Calculated properties

| Crystal | Symmetry | Case | Theory | Remark | Result |
|---|---|---|---|---|---|
| K2NiF4-type Ca<sub>2</sub>SiO<sub>4</sub> | I4/mmm | substitutional cobalt on the silicon site, substituted fraction x = 1/5 | AM05 | - | net spin magnetization integrated over the cell 1 Bohr magnetons; maximum atom-resolved spin moment 0.637 Bohr magnetons |
| Sn3S5Se | P31m | - | r2SCAN+D3(BJ)-ATM+SOC | doubtful | direction-averaged hole mass m<sub>h</sub> (harmonic mean) 3.627 mₑ |